K$_2$AgF$_3$ (P-3m1) / PBEsol / shear modulus (Hill average) 6.63 GPa / Young's modulus (Hill average) 18.96 GPa / elastic constant C11 58.46 GPa / elastic constant C12 42.21 GPa / elastic constant C13 36.60 GPa
BiSb$_5$Te$_9$ (P3m1) / BEEF-vdW / shear modulus (Hill average) 14.70 GPa / Young's modulus (Hill average) 36.06 GPa / elastic constant C11 60.52 GPa / elastic constant C12 14.77 GPa / elastic constant C13 12.72 GPa
PtAg2Au2 (Cm) / PET-OMAD-S (machine-learned potential) / shear modulus (Hill average) 37.87 GPa / Young's modulus (Hill average) 105.2 GPa / Poisson's ratio (Hill average) 0.389 / longitudinal speed of sound in a polycrystal 3.563 km/s / transverse speed of sound in a polycrystal 1.521 km/s / elastic Debye temperature 201.7 K
TiZnAl (P63/mmc) / HSE12s / shear modulus (Hill average) 89.46 GPa / Young's modulus (Hill average) 214.1 GPa / elastic constant C11 236.3 GPa / elastic constant C12 72.63 GPa / elastic constant C13 50.63 GPa / elastic constant C33 238.4 GPa